At the LDA level, Sc2Sn5Ge [No. 38] shows a theoretical energy band gap of 0.00 eV.
According to MS0, the LaRhIn (10-10) surface [No. 189] (13.1 Å slab) has a workfunction of 2.74 eV.
At the r2SCAN level, BaPb5HfO8 [No. 71] shows an effective mass of electrons of 0.25 m_e.
According to WC, a neutral native Cl interstitial (Cl_i) in Na2ScTlCl6 [No. 146] (40-atom simulation cell, with respect to the elemental phases) (remark: doubtful: it includes the strain energy of another functional's geometry) has an E_form of 0.51 eV.